Simulation summary

CsCdBiBr6 [P312], (11-20) surface, 14.5 Å film by GGA-PBEsol => valence band maximum below the vacuum level 6.77 eV
MnFe4B2P [Fmmm] by r2SCAN meta-GGA => DOS within ~0.4 eV of E_F 0.529 states/eV per atom, spin polarization near E_F -22.45 %, largest single-site spin moment (m_max) 2.766 μB